Within HSE06 hybrid DFT, the hydrogen interstitial in Ag1 Cu2 P1 Se4 in I-42m is found to have an E(+/-) - E<sub>VBM</sub> of 0.67 eV and an E<sub>CBM</sub> - E(+/-) of 0.58 eV.
Au1 Ti2 V1 in P4/mmm was studied in r2SCAN + SOC, where its orbital moment μ<sub>L</sub> of Ti for spins parallel to the c axis equals 0.012 μ_B.
chalcopyrite MgGeP<sub>2</sub> (001) with a tetragonal InGaP<sub>2</sub> (001) [zincblende (100)] overlayer was studied in r2SCAN+rVV10 with dielectric-dependent hybrid r2SCAN band edges (remark: not checked against measurements), where its conduction band offset (InGaP<sub>2</sub> relative to MgGeP<sub>2</sub>) equals -0.02 eV.
Within r2SCAN + SOC, Cl5 Cs2 I1 Tc1 in I4mm is found to have an orbital moment μ<sub>L</sub> of Tc for spins parallel to the c axis of -0.032 μ_B and a Tc orbital magnetic moment (spin quantization axis along a) of 0.019 μ_B.
Sb2S3 in P21/m was studied in r2SCAN+rVV10 shifted to the HSE06 gap, where its coefficient of direct absorption for 589 nm light equals 20 per μm.
Fe1 Ir1 in R-3m was studied in r2SCAN + SOC, where its Fe orbital magnetic moment (spin quantization axis along a) equals 0.068 μ_B.
Zr11Co4Al9 in Cmmm was studied in r2SCAN meta-GGA, where its energy of the lowest competing magnetic order relative to the lowest altermagnetic order equals 1.7 meV per magnetic atom.
Within r2SCAN meta-GGA, Ca4 Pt2 Zn3 in C2/m is found to have a V<sub>zz</sub>(Pt) of 18.6 ×10²¹ V/m² and an electric field gradient asymmetry η at the platinum nucleus of 0.43.
Ir1 Ni1 O6 Te1 in P-31c was studied in r2SCAN+U, where its magnitude of C<sub>Q</sub>(Ir) equals 414 MHz and its frequency of the uppermost Ir NQR line equals 207 MHz.
As1 Ge1 P1 Zn1 in R3m was studied in r2SCAN meta-GGA, where its Zn root mean square displacement (1D RMSD) at 298 K equals 0.106 Å, its Ge root mean square displacement (1D RMSD) at 298 K equals 0.091 Å, its As root mean square displacement (1D RMSD) at 298 K equals 0.089 Å and its P root mean square displacement (1D RMSD) at 298 K equals 0.094 Å.
The 197Au Mössbauer spectrum of Au2 La1 Rh1 in C2/c was studied in r2SCAN meta-GGA, where its Au quadrupole splitting equals -2.92 mm/s, its V<sub>zz</sub>(Au) equals -26.9 ×10²¹ V/m² and its electric field gradient asymmetry η at the gold nucleus equals 0.38.
Mo1 Se6 V2 in C2/m was studied in r2SCAN meta-GGA, where its Curie–Weiss temperature equals -0.096 K.
Within r2SCAN meta-GGA, Sr2NiO3Cl in P4/nmm is found to have a D<sub>sw</sub> of 184 meV Å² and an exchange stiffness constant of 0.68 pJ/m.
Interstitial H in Na2AuSb in Cmcm was studied in DD-RSH-CAM, where its E(+/-) - E<sub>VBM</sub> equals 0.67 eV and its E<sub>CBM</sub> - E(+/-) equals 0.13 eV.
Gd1 Hg1 Rb1 Te3 in Cmcm was studied in r2SCAN+rVV10, where its Curie–Weiss temperature equals -4.9 K.
Within r2SCAN with HSE06 band edges, niobium incorporated on the hafnium sublattice in Hf1 Mg2 O4 in C2/m is found to have a classical barrier height E<sub>b</sub> for nonradiative h⁺ capture at q = 0 of 1.23 eV.
Ba1 Cu1 S3 Sm1 in Cmcm was studied in GW (G₀W₀@r2SCAN) (remark: 4f levels left out), where its calculated smallest direct gap equals 2.57 eV.
B2 Fe1 Rh5 Y2 in P4/mbm was studied in r2SCAN + SOC, where its orbital moment μ<sub>L</sub> of Fe for spins parallel to the c axis equals 0.053 μ_B, its Y orbital magnetic moment (spin quantization axis along a) equals -0.004 μ_B and its Fe orbital magnetic moment (spin quantization axis along a) equals 0.061 μ_B.
V2PdPt in Cmmm was studied in r2SCAN meta-GGA, where its V<sub>zz</sub>(Pt) equals 4.80 ×10²¹ V/m² and its electric field gradient asymmetry η at the platinum nucleus equals 0.14.
Au1 K1 Se3 Zr1 in P2<sub>1</sub>/m was studied in r2SCAN+rVV10, where its magnitude of C<sub>Q</sub>(Au) equals 92.3 MHz and its frequency of the uppermost Au NQR line equals 47.6 MHz.
Within r2SCAN meta-GGA, Sr6CaMg2 in C2/m is found to have a net spin moment of 0.00 μB/atom.
Ni5 Pd5 Pt2 in C2/m was studied in r2SCAN + SOC, where its μ<sub>orb</sub> of Pt (spins ∥ [1 0 0.91]) equals 0.140 μ_B and its μ<sub>orb</sub> of Pt (spins ∥ [−0.24 0 1]) equals 0.138 μ_B.
Cd1 In4 P4 S1 in R3m was studied in HSE06 + SOC, where its undoped Seebeck coefficient α at 600 K (scattering rate ∝ DOS) equals -1074 uV/K.
Within r2SCAN+rVV10, the 197Au Mössbauer spectrum of Au1 I8 Mn2 in C2/m is found to have an Au quadrupole splitting of 1.24 mm/s, a V<sub>zz</sub>(Au) of 11.6 ×10²¹ V/m² and an electric field gradient asymmetry η at the gold nucleus of 0.11.
Co1 In2 La8 in C2/m was studied in r2SCAN meta-GGA, where its Curie–Weiss temperature equals 0.69 K.
TeSe3O in P1 was studied in HSE06 + SOC, where its Seebeck coefficient α without doping (third most conductive axis, T = 900 K) equals -64 uV/K.
The 189Os Mössbauer spectrum of NaSr3OsO6 in R-3c was studied in r2SCAN meta-GGA, where its Os quadrupole coupling constant equals -0.40 mm/s, its V<sub>zz</sub>(Os) equals -0.56 ×10²¹ V/m² and its electric field gradient asymmetry η at the osmium nucleus equals 0.00.
Within r2SCAN+rVV10, tetragonal InGaAs<sub>2</sub> (001) [zincblende (100)] on cubic GaAs (100), lattice match 2 is found to have a W<sub>sep</sub> of 2.28 J/m² and a potential step due to the interface dipole of 0.01 eV.
Within r2SCAN with HSE06 band edges, a calcium-on-hafnium antisite defect in Ca2 Hf1 O4 in Pbam (in the growth environment that most promotes this defect) (remark: further charges may be stable) is found to have a ΔE<sub>f</sub>(q = -1) with the Fermi energy at the VBM of 3.65 eV and a ΔE<sub>f</sub>(q = -2) with the Fermi energy at the VBM of 5.30 eV.
Within r2SCAN+rVV10, Ba6 Ge1 P2 in C2/m is found to have a n(P 3p) per atom summed over filled states of 5.0 and a normalized first moment of the occupied P 3p projected density of states about the VBM of -1.66 eV.
Within r2SCAN+rVV10 with HSE06 band edges, orthorhombic PtO<sub>2</sub> (100) with a tetragonal BaSrTi<sub>2</sub>O<sub>6</sub> (100) [perovskite (110)] overlayer is found to have a valence band offset (BaSrTi<sub>2</sub>O<sub>6</sub> relative to PtO<sub>2</sub>) of -1.19 eV and a conduction band offset (BaSrTi<sub>2</sub>O<sub>6</sub> relative to PtO<sub>2</sub>) of 0.05 eV.
Within r2SCAN+rVV10, Au1 Ba5 I5 in C2/m is found to have a distance to the convex hull of 33 meV per atom, a cohesion energy of 3.57 eV atom⁻¹, a Fermi-level density of states of 0.61 per eV per atom, an unenhanced Sommerfeld coefficient γ of 15.8 mJ/(mol K²), a crystal density of 5.08 g/cm^3 and a formation energy per atom including spin-orbit coupling of -1.542 eV atom⁻¹.